Computed values

crystal, symmetry, measured, functional, heat of formation [eV/atom]
AgCaSn2, Cmcm, -, r²SCAN, -0.4
CoCsNpSe3, Cmcm, -, r2SCAN+rVV10, -1.3
BaMg2, Fd-3m, "BaMg2 (Laves phase, P63/mmc): formation enthalpy = -6.4 kJ/mol", r²SCAN, -0.1
Ba2CaF6, Immm, -, r²SCAN, -4.2
AsZr, R3m, -, r²SCAN, -1.3
GaNaP2S6, Fdd2, -, r²SCAN, -0.6
InLaMg2Sn, I4mm, -, r²SCAN, -0.5
AlBi3O11Sb2, Pc, -, r²SCAN, -1.7
As4HfNi2Pd2Zr2, Pm, -, r²SCAN, -0.9
GaO4P, Cc, "GaO4P (trigonal, P3121): formation enthalpy = -1413 kJ/mol", r²SCAN, -2.3
Ge5La8S, I-4, -, r²SCAN, -1.1
BeCr4S8Zn, F-43m, -, r²SCAN, -1.1
As3C3Cr2Ti4, C2/c, -, r²SCAN, -0.7
BiMgRu, I4/mmm, -, r²SCAN, -0.1
Br8LaPb2Rb, P2/m, -, r2SCAN+rVV10, -1.6
IrLa2Mg4Ni, Amm2, -, r²SCAN, -0.4
B4U, P4/mbm, formation enthalpy = -245.6 kJ/mol (298 K), r²SCAN, -0.6
MgTiZn3, P-1, -, r²SCAN, -0.1
Au2Ba5, C2/c, -, r²SCAN, -0.5
C32H28Cl4CuN6O2, P-1, -, r2SCAN+rVV10, -0.1
AlV, Pmma, -, r²SCAN, -0.3
SrEuCmNbO6, P-1, -, r²SCAN, -3.3
NbPd5, Cmmm, -, r²SCAN, -0.4
SrCaZn2Si2, P-3m1, -, r²SCAN, -0.5